Crystal; Symmetry; Theory; Remark; Mixing enthalpy (reference states: Ta and W, both in space group Im3̄m) [meV atom⁻¹]
TaW; Pm-3m; PBEsol; doubtful: it includes the strain energy of another functional's geometry; -98.65
D03 Ta₃W; Fm3̄m; PBEsol; doubtful: it includes the strain energy of another functional's geometry; -44.70